Ag$_3$Al in R3
functional: r2SCAN
mean Bader basin volume V$_{Bader}$ of Ag: 18.7 Å3
mean Bader basin volume V$_{Bader}$ of Al: 10.9 Å3

Li$_4$RhIrGa$_2$ in P$\bar{4}$m2
functional: r2SCAN
mean Bader basin volume V$_{Bader}$ of Li: 3.2 Å3
mean Bader basin volume V$_{Bader}$ of Rh: 26.7 Å3
mean Bader basin volume V$_{Bader}$ of Ir: 29.7 Å3
mean Bader basin volume V$_{Bader}$ of Ga: 17.8 Å3

SrCu9Ga4 in I4/mcm
functional: r2SCAN
mean Bader basin volume V$_{Bader}$ of Sr: 18.2 Å3
mean Bader basin volume V$_{Bader}$ of Cu: 13.6 Å3
mean Bader basin volume V$_{Bader}$ of Ga: 15.2 Å3

Mg2Ni3In2 in R-3m
functional: r2SCAN
mean Bader basin volume V$_{Bader}$ of Mg: 5.7 Å3
mean Bader basin volume V$_{Bader}$ of Ni: 19.3 Å3
mean Bader basin volume V$_{Bader}$ of In: 21.6 Å3